RPBE + transition-state theory with a kT/h prefactor predicts that a near-interface O vacancy in interface model 2 of SiO₂ on Si(001) (1.4 Å into the amorphous SiO2 from interface 1, total charge 0, reaction: Si-Si + H2O → Si-OH + H-Si) (remark: one path at one site in one model; the reactants have a lower arrangement; not checked against measurements) has a lg(k_f/s⁻¹), ZPE-corrected, at 125 °C of -2.4 and a lg(k_f/s⁻¹), ZPE-corrected, at 400 °C of 4.1.
r2SCAN-D4//ωB97X-D3(BJ) predicts that the gas-phase dissociative ionization e⁻ + ZrCl(OMe)3 → ZrCl(OMe)2⁺ + OCH3 + 2 e⁻ (remark: not checked against measurements) has a 0 K thermochemical threshold energy of 11.10 eV.
ωB97M-V//PBE0-D3(BJ) predicts that the gas-phase reaction AsH2(NHtBu) → AsH2(NH2) + Me2C=CH2 (remark: not checked against measurements) has a reaction enthalpy at 298 K of 67.3 kJ mol⁻¹, a ΔG_r at 298 K and 1 bar of 13 kJ mol⁻¹, a ΔG_r at 500 K and 1 bar of -24 kJ mol⁻¹ and a ΔG_r at 700 K and 1 bar of -60 kJ mol⁻¹.
GGA-PBEsol gives perovskite BaTiO3 ((110) film at 0% biaxial strain, space group R3m, pseudocubic axes a ≤ b) (remark: not checked against measurements; the cell is polar, so this may be a frozen ferroelectric's response) an ionic polarization calculated from formal charges of 22.8 μC/cm².